DFT results

Within LDA, a perovskite CaTiO3 supercell of 8 formula units with 1 Ti replaced by Mg and another 1 by W (minimum-energy configuration among those sampled, fully optimized, P1 symmetry, a ≤ b ≤ c in pseudocubic notation, monodomain, clamped-cell response at 0 K) (remark: the same calculation in r2SCAN+rVV10 missed its lab check; functionals disagree over twofold along one direction; the cell is polar, so this may be a frozen ferroelectric's response; r2SCAN+rVV10 overestimates undoped CaTiO3's permittivity) is found to have a smallest eigenvalue of the static dielectric tensor of 105, a median eigenvalue of the static permittivity tensor ε_s of 139 and a largest principal static dielectric constant of 148.

a perovskite CaTiO3 supercell of 8 formula units with 1 Ca replaced by La and another 1 by Na (lowest-energy configuration found, zero stress, space group Pm, pseudocubic axes a ≤ b ≤ c, single-domain response at 0 K and constant strain) was studied in PBEsol (remark: the same calculation in r2SCAN+rVV10 missed its lab check; the perovskite cell's tilts and polarity may come from its cation order; the cell is polar, so this may be a frozen ferroelectric's response; r2SCAN+rVV10 overestimates undoped CaTiO3's permittivity), where its smallest eigenvalue of the static dielectric tensor equals 76.0, its median eigenvalue of the static permittivity tensor ε_s equals 172 and its largest principal static dielectric constant equals 355.

Within PBEsol, Sr4Ti3O10:K,Ta (RP structure, 2 K_Sr and 2 Ta_Ti per 2 f.u.) (lowest-energy arrangement among those sampled, no residual stress, space group C2, a ≤ b on the ideal RP lattice, single domain, 0 K, constant-strain conditions) (remark: the same calculation in r2SCAN+rVV10 missed its lab check; the Ruddlesden-Popper cell can't hold tilts that may lower it; a very soft mode makes the permittivity uncertain along one axis; the cell is polar, so this may be a frozen ferroelectric's response) is found to have a smallest eigenvalue of the static dielectric tensor of 20.8, a median eigenvalue of the static permittivity tensor ε_s of 196 and a largest principal static dielectric constant of 210.